tungsten iron germanide (WFe$_{14}$Ge) (Cmmm, #65); DFT (r2SCAN); states at the Fermi level: 0.59 per eV per atom
Zr2Fe3Ru (P63/mmc); DFT (r2SCAN); mean Bader charge (Zr): 1.40 e; mean Bader charge (Fe): -0.44 e; mean Bader charge (Ru): -1.48 e
zirconium rhodium silicide (Zr$_{4}$Rh$_{7}$Si$_{6}$) (Im$\bar{3}$m, #229); DFT (r2SCAN); bulk modulus: 198 GPa
copper silicide (Cu$_{4}$Si) (Imma, #74); DFT (r2SCAN); states at the Fermi level per eV per atom of its element (Cu 3d): 0.098; states at the Fermi level per eV per atom of its element (Si 3p): 0.48
Ba$_{2}$OSe (Cmc2$_{1}$, #36); r2SCAN+rVV10; mean Bader charge (Ba): 1.44 e; mean Bader charge (O): -1.47 e; mean Bader charge (Se): -1.41 e
Y-Rh-Ga-Sn compound Y$_{3}$RhGa$_{3}$Sn$_{2}$ (P$\bar{6}$2m, #189); DFT (r2SCAN); formation energy: -0.78 eV/atom
Ba-Sr compound Ba$_{7}$Sr$_{5}$ (C2/m, #12); DFT (r2SCAN); elastic constant (C46): 0.3 GPa
Rb2UBr2Cl4 (C2/m); r2SCAN+U; magnetisation: 0.075 T
sodium lithium bromide (NaLi$_{5}$Br$_{6}$) (C2/m, #12); DFT (r2SCAN); electron density of states mass: 0.36 m_e; effective density of conduction states at 300 K: 5.4e+18 per cm³; distance to the next conduction band: 0.75 eV; hole mass: 1.7 m_e; hole density of states mass: 7.4 m_e; effective density of valence states at 300 K: 5e+20 per cm³
Rh2IrCu (P4/mmm); DFT (r2SCAN); electrons per atom (filled shells, Rh 4d): 8.3; band centre from the Fermi level (filled shells, Rh 4d): -2.98 eV; electrons per atom (filled shells, Ir 5d): 7.8; band centre from the Fermi level (filled shells, Ir 5d): -3.95 eV; electrons per atom (filled shells, Cu 3d): 9.7; band centre from the Fermi level (filled shells, Cu 3d): -2.71 eV
palladium platinum gold boride (PdPtAuB) (R3m, #160); DFT (r2SCAN); unscreened plasma energy of free electrons: 4.76 eV; least unscreened plasma energy over polarisations: 4.07 eV; lowest plasmon: 21.21 eV; plasmonic quality −ε1/ε2 at 633 nm: 0.22; sunlight absorbed by an opaque piece: 42 %; daylight through a 10 nm film: 27 %
C$_{15}$H$_{16}$O$_{5}$ (P$\bar{1}$, #2); r2SCAN+rVV10 shifted to the HSE06 gap; onset of direct absorption at 1 per μm: 3.51 eV; calculated onset above band gap: 0.03 eV; onset of direct absorption at 10 per μm: 3.53 eV; direct absorption at 589 nm: 0.00 per μm; efficiency of an ideal solar cell 0.5 μm thick by direct absorption: 1.0 %
6H-Ru₂HoBa₃O₉; DFT (r2SCAN) (remark: 4f levels left out); energy above hull: 0.0 meV/atom; density: 7.04 g/cm³; net moment without 4f moments: 0.00 μB per formula unit
sodium tetrachlorobismuthate (C2/c, #15); r2SCAN+rVV10; mean Bader basin volume (Na): 9.2 Å³; mean Bader basin volume (Bi): 20.5 Å³; mean Bader basin volume (Cl): 35.6 Å³
Sr-Rh-Cu-Ga compound Sr$_{2}$RhCu$_{3}$Ga$_{4}$ (P$\bar{4}$m2, #115); DFT (r2SCAN); width of hyperbolic range: 0.00 eV; mean interband ε2 from 800 to 2500 nm: 40
magnesium copper antimonide (MgCu$_{4}$Sb$_{2}$) (P4$_{2}$/mnm, #136); DFT (r2SCAN); states at the Fermi level: 0.21 per eV per atom
Dy-Zn compound DyZn$_{2}$ (Imma, #74); DFT (r2SCAN); reflectance (450 nm): 43 %; reflectance (550 nm): 54 %; reflectance (633 nm): 57 %; reflectance (650 nm): 58 %
silver iron fluoride (AgFeF$_{5}$) (C2/c, #15); r2SCAN+U; volume: 14.4 Å³/atom
Sr-Au-Bi compound Sr$_{2}$Au$_{9}$Bi (R$\bar{3}$m, #166); DFT (r2SCAN); mean Bader basin volume (Sr): 18.1 Å³; mean Bader basin volume (Au): 21.7 Å³; mean Bader basin volume (Bi): 28.8 Å³
ScPSe (Pnma, #62); DFT (r2SCAN); absorption of a small sphere in water (400 to 700 nm): 6.3 μm²/μm³; absorption of a small sphere in water (700 to 1350 nm): 2.0 μm²/μm³
HfRh5Ge (P4/mmm); DFT (r2SCAN); reflectance (450 nm): 59 %; reflectance (550 nm): 51 %; reflectance (633 nm): 55 %; reflectance (650 nm): 57 %
strontium iron americium oxide (Sr$_{2}$FeAmO$_{6}$) (Fm$\bar{3}$m, #225); r2SCAN+U; mean Bader basin volume (Sr): 17.1 Å³; mean Bader basin volume (Fe): 7.1 Å³; mean Bader basin volume (Am): 13.8 Å³; mean Bader basin volume (O): 13.5 Å³
lanthanum cobalt phosphide (LaCoP$_{2}$) (P4/nmm, #129); DFT (r2SCAN); states at the Fermi level per eV per atom of its element (La 5d): 0.36; states at the Fermi level per eV per atom of its element (La 4f): 0.072; states at the Fermi level per eV per atom of its element (Co 3d): 0.63; states at the Fermi level per eV per atom of its element (P 3p): 0.19
Ir-Ag-Zn compound IrAgZn$_{4}$ (C2/m, #12); DFT (r2SCAN); absorption of a small sphere in water (400 to 700 nm): 18 μm²/μm³; absorption of a small sphere in water (700 to 1350 nm): 5.1 μm²/μm³
lanthanum manganite (Pm$\bar{3}$m, #221); r2SCAN+U; plasma frequency: 3.43 eV; rms Fermi velocity: 7.31 ×10⁵ m/s; resistivity times mean free path: 32.5 ×10⁻¹⁶ Ω m²; spin polarisation of current: 100 %
As$_{2}$O$_{2}$Cl$_{6}$ (P2$_{1}$/c, #14); r2SCAN+rVV10 shifted to the HSE06 gap; refractive index at long wavelengths: 1.83; electronic permittivity: 3.36; refractive index at 589 nm: 1.87; birefringence at long wavelengths: 0.058; birefringence at 589 nm: 0.068; Abbe number: 28
MgSn$_{3}$Br$_{2}$Cl$_{6}$ (C2/m, #12); hybrid DFT (HSE06); calculated least direct gap: 2.92 eV; calculated band gap with spin-orbit coupling: 2.75 eV; calculated least direct gap with spin-orbit coupling: 2.86 eV
CuGaGe$_{13}$Si$_{17}$ (Pm, #6); DFT (r2SCAN); mean Bader charge (Cu): -0.31 e; mean Bader charge (Ga): 0.36 e; mean Bader charge (Ge): -0.21 e; mean Bader charge (Si): 0.16 e
Ag4ZnGa (Pnma); DFT (r2SCAN); formation energy: -0.04 eV/atom
V2WMo (P4/mmm); DFT (r2SCAN); nearest neighbours (V–Mo): 2.65 Å; nearest neighbours (V–W): 2.65 Å
Y-Cu-In compound Y$_{3}$Cu$_{2}$In$_{3}$ (P$\bar{6}$2m, #189); DFT (r2SCAN); mean Bader charge (Y): 1.58 e; mean Bader charge (Cu): -1.20 e; mean Bader charge (In): -0.78 e
CsSiB3O7 (Pna21); r2SCAN shifted to the HSE06 gap; refractive index at long wavelengths: 1.55; electronic permittivity: 2.41; refractive index at 589 nm: 1.56; birefringence at long wavelengths: 0.028; birefringence at 589 nm: 0.029; Abbe number: 82